Computed values

compound, symmetry, case, method, remark, result
monoclinic Pt₅Si₂, "C2/c, monoclinic", -, DFT (PBEsol), -, density of states within about 0.4 eV of the Fermi level 0.386 states/eV per atom
Ni5In, Cmmm, no spin, r2SCAN meta-GGA, -, density of states within about 0.4 eV of the Fermi level 1.551 states/eV per atom; energy relative to the ferromagnetic start 33.75 meV per Ni atom
tetragonal Ru₄CoPt₃Al₈, "I4/mmm, tetragonal", -, r²SCAN-L, -, density of states within about 0.4 eV of the Fermi level 0.189 states/eV per atom
orthorhombic Ta₂Ni₅Pd₅, "Pmmm, orthorhombic", -, DFT-LDA, -, density of states within about 0.4 eV of the Fermi level 0.789 states/eV per atom
tetragonal Gd₃AlO, "P4̄m2, tetragonal", at 1.5 GPa, HSE12s, -, density of states within about 0.4 eV of the Fermi level 0.452 states/eV per atom; largest spin moment on one atom 7.127 μB
monoclinic Cr₃Te₂Se₂, "C2/m, monoclinic", spins ferromagnetic, HSE06 hybrid DFT, -, density of states within about 0.4 eV of the Fermi level 0.203 states/eV per atom; spin polarisation near the Fermi level 99.90 %; largest spin moment on one atom 3.637 μB
tetragonal TaZrTi₂O₈, "P422, tetragonal", -, DFT-LDA, -, density of states within about 0.4 eV of the Fermi level 0.498 states/eV per atom; spin polarisation near the Fermi level 41.04 %; largest spin moment on one atom 0.321 μB
orthorhombic VCoSi, "Pnma, orthorhombic", +3.6% shear strain between [100] and [010], EV93, -, density of states within about 0.4 eV of the Fermi level 0.717 states/eV per atom
orthorhombic Ta₅Ga₆, "Cmmm, orthorhombic", at 5 GPa, N12, -, density of states within about 0.4 eV of the Fermi level 0.443 states/eV per atom
hexagonal YZnPb, "P6₃/mmc, hexagonal", -0.75% biaxial strain in the (11-20) plane, r²SCAN+rVV10+SOC, -, "density of states within about 0.4 eV of the Fermi level 0.169 states/eV per atom; energy relative to the unstrained cell 1.074 meV/atom; mean in-plane stress, positive in tension -0.982 GPa"
orthorhombic PbGe₁₁, "C222, orthorhombic", -, GFN1-xTB (tight binding), -, density of states within about 0.4 eV of the Fermi level 0.079 states/eV per atom; shear modulus (Hill average) 29.40 GPa; Young's modulus (Hill average) 76.75 GPa; Poisson's ratio (Hill average) 0.305; longitudinal speed of sound in a polycrystal 4.386 km/s; transverse speed of sound in a polycrystal 2.322 km/s
monoclinic Cr₃Hf₂Ta₃C₈, "P2/m, monoclinic", +3% uniaxial strain along [001], DFT (PBEsol), doubtful, density of states within about 0.4 eV of the Fermi level 0.508 states/eV per atom; spin polarisation near the Fermi level 32.68 %; energy relative to the unstrained cell 12.36 meV/atom